Compound, Symmetry, Method, V 3d contribution to N(EF) in states per eV per V atom, Mo 4d contribution to N(EF) in states per eV per Mo atom, Cr 3d contribution to N(EF) in states per eV per Cr atom
V-Mo-Cr compound V5Mo4Cr2, P-1, r2SCAN, 0.91, 0.41, 0.50